DFT results

In experiments on BN (F-43m), the zone-centre TO phonon is 1056 cm⁻¹ (cubic, polycrystal, 300 K, Raman). Calculations on c-boron nitride with vdW-DF-cx yield a TO phonon at Γ of 1034 cm⁻¹. With HSE06+D3, we obtain for potassium lead chloride [P2₁/c, monoclinic] (remark: it relaxed far from the starting structure; the highest of several in any direction) a LO phonon at Γ of 236 cm⁻¹. With revPBE+D3, we obtain for Heusler GaMnRu₂ [Fm-3m, cubic] a spin moment of Mn of 2.50 μB. With r²SCAN+D4, we obtain for NaVSi2O6 [C2/c] (remark: in its own antiferromagnetic order) a net moment of 0.00 μB per atom.